Simulation summary

When a neutral O vacancy in Si2ON2 in Cmc21 (O-rich) is calculated with r2SCAN, the ΔE_f without atomic relaxation is 6.60 eV and the change in total magnetic moment is 0.0 μ_B.
We ran r2SCAN on a neutral Ca vacancy in Egyptian blue (calcium copper tetrasilicate) (Ca-rich conditions) and found that its energy of formation is 9.7 eV.
We ran r2SCAN on Nb3B3C (110) in Cmcm (Nb termination above Nb and C) and found that its vacuum work function is 4.0 eV.
We ran r2SCAN on a neutral Ge vacancy in Ni2TiGe in Fm-3m (Ge-rich conditions) (remark: ends as Ni on Ge's site beside a vacancy of Ni) and found that its energy of formation is 0.8 eV.
When the (101) surface of Li2CuO2 in Immm (ending in Li over O, from the bulk band edges) is calculated with HSE06, the ionisation energy is 5.8 eV.
We ran r2SCAN+rVV10 with HSE06 band edges on vanadium substituting for Mg in Mg2CdTe3 in Cc (Wyckoff site 4a, (x, y, z) = (0, 0.08, 0), atomic chemical potentials minimizing the defect formation energy) and found that its ΔH_f (E_F = E_VBM + E_g/2) is 1.16 eV.
We ran r2SCAN with HSE06 band edges on Sb substituting for Te in Na4MgTeO6 in C2 (remark: further charges may be stable) and found that its acceptor ionization energy (0/-1) is 2.01 eV and its E_CBM - E(0/-1) is 2.60 eV.
We ran r2SCAN+rVV10 with HSE06 band edges on Hg vacancy in Hg2BeTe3 in Cmc21 and found that its acceptor ionization energy (0/-1) is 0.02 eV, its E_CBM - E(0/-1) is 1.20 eV, its E(-1/-2) - E_VBM is 0.08 eV and its E_CBM - E(-1/-2) is 1.14 eV.
We ran r2SCAN+U on the (010) surface of Zn2MnTa2O8 in C2/c (ending in 2 O over Zn2MnO2 (out of Zn2MnTa2O2), 2 Ta (out of Zn2MnTa2O2) and 4 O) and found that its specific surface energy is 1.3 J/m2.
When CaCu2O3 (001) in Pmmn (Ca termination above O) is calculated with r2SCAN (remark: The ionisation energy lies outside the usual range, so it may be wrong), the depth of empty surface states below the conduction band minimum is 0.47 eV and the scalar surface stress ½ Tr f (positive if tensile) is -0.2 N/m.
When a random alloy of Ti0.267Hg0.733Se in F-43m is calculated with r2SCAN+rVV10 (remark: The cell didn't keep the structure that is given, since its atoms moved up to 1.5 Å from their sites, so its values are those of a distorted form), the mixing enthalpy is -26.7 meV per atom, the interaction parameter of mixing Ω_mix is -0.274 eV per shared site, the net spin moment m_s is 0.18 μ_B/atom, the D_calc is 7.14 g cm⁻³ and the excess volume over the linear Vegard interpolation between end members is -0.8 %.
We ran DD-RSH-CAM on La substituting for Ca in CaCuN in P4_2/mmc (remark: further charges may be stable) and found that its E(+1/0) - E_VBM is 1.88 eV and its donor ionization energy (+1/0) is 0.01 eV.
We ran r2SCAN with HSE06 band edges on interstitial S in ordered MgSe0.2S0.8 in I4/mmm and found that its ZPL energy for electron capture by the +1 charge state is 2.71 eV, its Franck–Condon shift for electron capture at charge +1 is 0.33 eV, its E_em (radiative e⁻ capture, initial charge +1) is 2.38 eV and its FWHM at 300 K of the luminescence from electron capture by a centre of charge +1 is 0.37 eV.
When Bi3AsSe3 (001) in P2_1/m (Se termination above BiAs, from the bulk band edges) is calculated with r2SCAN+rVV10, the ionisation energy is 4.8 eV.
When Al substituting for Zn in Sr2ZnP2 in Cmc2_1 (growth conditions giving the lowest defect formation energy) is calculated with r2SCAN+rVV10 with HSE06 band edges, the ΔH_f (E_F = E_VBM + E_g/2) is 0.34 eV.
We ran HSE06 on interstitial K in K3(CO3)F in R-3c (remark: further charges may be stable) and found that its E(+1/0) - E_VBM is 5.25 eV and its donor ionization energy (+1/0) is 0.62 eV.